{"compound": "gaseous PdI", "system": "name: palladium monoiodide", "method": "CCSD(T)//ωB97X-D3(BJ)", "remark": "not checked against measurements; includes a large, rough spin-orbit shift; probably a little low, as the bonds to iodine come out too short", "vertical electron affinity [eV]": 2.32, "anion vertical detachment energy [eV]": 2.33}
{"compound": "gaseous CoO(OH)2", "system": "name: dihydroxooxocobalt", "method": "ωB97M-V//ωB97X-D3(BJ)", "remark": "not checked against measurements", "vertical electron affinity [eV]": 2.35, "adiabatic electron affinity [eV]": 3.34}
{"compound": "gaseous MnI(CO)4", "system": "name: tetracarbonyliodomanganese", "method": "ωB97M-V//ωB97X-D3(BJ)", "remark": "not checked against measurements; probably a little low, as the bonds to iodine come out too short", "vertical electron affinity [eV]": 2.01, "anion vertical detachment energy [eV]": 2.55}
{"compound": "gaseous MoCl4I", "system": "name: tetrachloroiodomolybdenum", "method": "PBE0-D3(BJ)//ωB97X-D3(BJ)", "remark": "not checked against measurements; probably a little low, as the bonds to iodine come out too short", "vertical electron affinity [eV]": 3.70, "anion vertical detachment energy [eV]": 4.16}
{"compound": "gaseous RuI2(CO)4", "system": "name: tetracarbonyldiiodoruthenium", "method": "r2SCAN-D4//ωB97X-D3(BJ)", "remark": "not checked against measurements; probably a little low, as the bonds to iodine come out too short", "vertical electron affinity [eV]": 1.16, "anion vertical detachment energy (the anion is in loosely held pieces) [eV]": 3.09}
{"compound": "gaseous RhO2", "system": "name: rhodium dioxide", "method": "PBE0-D3(BJ)//ωB97X-D3(BJ)", "remark": "not checked against measurements", "vertical electron affinity [eV]": 2.50, "adiabatic electron affinity [eV]": 2.57}
{"compound": "gaseous TiI4", "system": "name: titanium tetraiodide", "method": "ωB97M-V//ωB97X-D3(BJ)", "remark": "not checked against measurements; unsure, as CCSD(T) disagrees; probably a little low, as the bonds to iodine come out too short", "vertical electron affinity [eV]": 3.00, "anion vertical detachment energy [eV]": 3.65}
{"compound": "gaseous GeFI", "system": "name: fluoroiodogermylene", "method": "PBE0-D3(BJ)//ωB97X-D3(BJ)", "remark": "not checked against measurements; probably a little low, as the bonds to iodine come out too short", "vertical electron affinity [eV]": 1.21, "anion vertical detachment energy [eV]": 1.58}
{"compound": "gaseous OsI2", "system": "name: osmium diiodide", "method": "B2GP-PLYP-D3(BJ)//ωB97X-D3(BJ)", "remark": "not checked against measurements; probably a little low, as the bonds to iodine come out too short", "vertical electron affinity [eV]": 2.81, "anion vertical detachment energy [eV]": 2.89}
{"compound": "gaseous MnMe(CO)", "system": "name: carbonyl(methyl)manganese", "method": "ωB97M-V//ωB97X-D3(BJ)", "remark": "not checked against measurements; a structure keeps a stray imaginary mode; spin-contaminated", "vertical electron affinity [eV]": 0.74, "adiabatic electron affinity [eV]": 0.78}
{"compound": "gaseous W(OH)3", "system": "name: trihydroxotungsten", "method": "B2GP-PLYP-D3(BJ)//ωB97X-D3(BJ)", "remark": "not checked against measurements; a ground state's spin is unsure; spin-contaminated", "vertical electron affinity [eV]": 0.64, "adiabatic electron affinity [eV]": 0.82}
{"compound": "gaseous HfCl(NH3)", "system": "name: amminechlorohafnium", "method": "ωB97M-V//ωB97X-D3(BJ)", "remark": "not checked against measurements", "vertical electron affinity [eV]": 0.03}